Simulation summary

hafnium zirconium selenide (HfZrSe4) (space group I-4m2, #119) (ε_[001] = -3%, uniaxial) was studied in PET-OMat-S+D3(BJ) (machine-learned potential), where its average volume per atom equals 24.6 Å³ per atom.

Within DFT-PBEsol, Ag3Cu4Al5 (space group Cmm2) (at 10 GPa) is found to have an average volume per atom of 13.8 Å³ per atom.

Ti2N2O (space group Cmc2_1, #36) was studied in GLLB-SC (remark: doubtful: the k-points may have missed a band edge, or a crossing of bands), where its electron effective mass m* equals 1.02 m_e.

Within optB88-vdW, Al3In3As2Sb4 (space group Cm, #8) (+2.25% [001] uniaxial strain, lateral dimensions fixed) is found to have a calculated E_gap of 0.00 eV.

AlIn3SbAs3 (space group P3m1, #156) was studied in PET-MAD-S 1.6 (machine-learned potential), where its lowest zone-center optical phonon frequency (negative if imaginary) equals 33.83 cm^-1.

Within mBJ, lithium sodium fluoride (Li4NaF5) (space group I4/mmm, #139) (+1.12% shear, axes [001] and [100]) is found to have an electron effective mass m* of 0.83 m_e.

Within PBE+U, rubidium magnesium manganese fluoride (Rb3MgMn2F9) (space group P6_3/mmc, #194) is found to have an average volume per atom of 15.8 Å³ per atom.

BiSbO4 (space group P-4m2, #115) (P = 4 GPa) was studied in DFT-PBE, where its (V − V_0)/V_0 equals -3.495 %.